Computed values

Formula & Symmetry & System & Functional & Remark & Result \\
\hline
tetragonal CaMgSi (calcium magnesium silicide) & P4/nmm, No. 129 & - & vdW-DF3-opt1 & - & electronic density of states near the Fermi level (within about 0.2 eV) 0.113 states/eV per atom \\
orthorhombic Sc$_3$La$_2$P$_4$As & Imm2, No. 44 & +1.6% biaxial strain in the (010) plane & SCAN & - & electronic density of states near the Fermi level (within about 0.2 eV) 0.076 states/eV per atom \\
orthorhombic intermetallic MoNi$_3$ & Pmmn, No. 59 & - & DFT-r2SCAN & - & electronic density of states near the Fermi level (within about 0.2 eV) 0.734 states/eV per atom \\
Cu2MnSnSSe3 & Cm & - & r2SCAN+rVV10 & - & electronic density of states near the Fermi level (within about 0.2 eV) 0.035 states/eV per atom; spin polarization near E$_F$ 56.25 %; largest local magnetic moment (spin contribution) 4.304 μB \\
tetragonal intermetallic Hf$_2$TiAg & P4/mmm, No. 123 & - & DFT (LDA) & - & electronic density of states near the Fermi level (within about 0.2 eV) 0.818 states/eV per atom; mean Fermi velocity ⟨v$_F$⟩ 2.808 10⁵ m/s \\
RhPdCu6 & P4/mmm & - & GAM & doubtful & electronic density of states near the Fermi level (within about 0.2 eV) 0.628 states/eV per atom \\
rhombohedral YGaH$_6$ (yttrium gallium hydride) & R$\bar{3}$m, No. 166 & +1% biaxial strain in the (0001) plane & SCAN+rVV10 & - & electronic density of states near the Fermi level (within about 0.2 eV) 0.071 states/eV per atom; E$_{strain}$ 0.708 meV/atom; average of the two in-plane principal stresses (tension taken as positive) 1.706 GPa \\
cubic intermetallic V$_3$Mo$_5$ & Im$\bar{3}$m, No. 229 & - & vdW-DF3-opt1 & - & electronic density of states near the Fermi level (within about 0.2 eV) 0.548 states/eV per atom \\
tetragonal intermetallic ZrIr$_2$Pt & P4/mmm, No. 123 & - & DFT (LDA) & - & electronic density of states near the Fermi level (within about 0.2 eV) 0.491 states/eV per atom; mean Fermi velocity ⟨v$_F$⟩ 5.813 10⁵ m/s \\
rhombohedral ZrTe$_2$ (zirconium telluride) & R$\bar{3}$m, No. 166 & at 4.5 GPa & SCAN+rVV10 & - & electronic density of states near the Fermi level (within about 0.2 eV) 0.294 states/eV per atom; mean Fermi velocity ⟨v$_F$⟩ 6.066 10⁵ m/s \\
LaMo2Si2N & I4/mmm & - & DFT (LDA) & - & electronic density of states near the Fermi level (within about 0.2 eV) 0.419 states/eV per atom \\
MgAg2In & Fm-3m & - & LDA (VWN) & - & electronic density of states near the Fermi level (within about 0.2 eV) 0.212 states/eV per atom; mean Fermi velocity ⟨v$_F$⟩ 13.90 10⁵ m/s \\
trigonal VTi$_3$C$_2$As$_2$ & P3m1, No. 156 & - & r2SCAN+D3(BJ)+SOC & - & electronic density of states near the Fermi level (within about 0.2 eV) 0.518 states/eV per atom \\
orthorhombic intermetallic TaMoW$_6$ & Cmmm, No. 65 & - & DFT-HSE06 & - & electronic density of states near the Fermi level (within about 0.2 eV) 0.303 states/eV per atom \\
orthorhombic intermetallic Mo$_4$Pd & Fmmm, No. 69 & - & HSE03 & - & electronic density of states near the Fermi level (within about 0.2 eV) 0.609 states/eV per atom \\
tetragonal PdNiGe (palladium nickel germanide) & P4/nmm, No. 129 & +0.5% uniaxial strain along [110] & r2SCAN+rVV10 & - & electronic density of states near the Fermi level (within about 0.2 eV) 0.159 states/eV per atom; E$_{strain}$ 0.221 meV/atom; stress along the uniaxial loading direction (positive for tension) 1.062 GPa \\